First-principles data

ωB97M-V//r²SCAN+rVV10 predicts that an inhibitor layer of aniline (bound by aniline → C6H6N* + H*, opening a bond of the surface) on Si(100)(2×1) saturated with one OH/H pair per dimer (all OH on one side of the row) (1.18 nm² cell) (remark: r2SCAN+rVV10 missed its lab check on layers' densities and losses; this layer may not form) has a reaction energy per additional molecule on increasing the coverage from 0 to 0.8 nm⁻² of -1.00 eV, a reaction energy per additional molecule on increasing the coverage from 0.8 to 1.7 nm⁻² of -1.22 eV, a reaction energy per additional molecule on increasing the coverage from 1.7 to 2.5 nm⁻² of -0.77 eV and a reaction energy per additional molecule on increasing the coverage from 2.5 to 3.4 nm⁻² of 0.31 eV.

DD-r²SCAN gives interstitial vanadium (V, which isn't a vacancy) in zinc-blende SiGe (F-43m) (an ordered alloy, in its lowest form at each charge) (remark: the spin is unsure; not checked against measurements) an algebraically smallest eigenvalue of P_ij, the elastic dipole tensor, in the 0 charge state (positive if the crystal expands) of 1.5 eV, a second-largest principal component of the elastic dipole tensor for charge state 0 (positive if the defect expands the lattice) of 1.5 eV and a P_1 in the 0 charge state (elastic dipole principal values ordered P_1 ≥ P_2 ≥ P_3, positive for dilatation of the crystal) of 3.6 eV.

r²SCAN with half a core hole gives an O atom (neighbours Ga at 1.87 Å (which has 4 O), In at 2.04 Å (5 O), In at 2.19 Å (6 O)) in In-Ga-Zn oxide (amorphous, 4:2:3 metal atomic ratio) (defect-free, quenched sample 1, 1 eV broadening, energy scale calibrated to ZnO's measured peak) (remark: such values missed their lab check; a learned potential made the glass) an O K-edge XANES onset energy at σ = 0.25 Mb of 531.99 eV, an O K-edge XAS centroid (528–548 eV) of 538.75 eV, an O K-edge XAS peak position (1st of 3 peaks) of 534.5 eV, a photon energy of O K-edge absorption peak 2 of 3 of 536.9 eV and an O K-edge absorption peak energy (3rd of 3 peaks) of 538.6 eV.

r²SCAN on r²SCAN+rVV10 geometries predicts that a Hf atom (bonded to 3 N and 5 C, and to 2 O of the surface) of intact adsorbed HfCp(NMe2)3 on clean monoclinic ZrO₂(1̄11) slab (coverage 0.75 per nm²) has a Bader charge on Hf in the ground state of 2.42 e, a q_Bader(Hf) with the core hole (hole charge included) of 2.37 e and a gain in QTAIM electron population of the adsorbate due to the core hole (exaggerates the charge transfer) of 0.29.